First-principles data

When polar Hf0.5Zr0.5O2 with Pca2_1 symmetry in bulk form (ordered alloy, at +1% biaxial strain in its (111) plane) is calculated with r2SCAN+rVV10 (remark: not checked against measurements), the edge a of its 12-atom cell is 5.270 Å, the edge b of its 12-atom cell is 5.055 Å and the edge c of its 12-atom cell is 5.074 Å.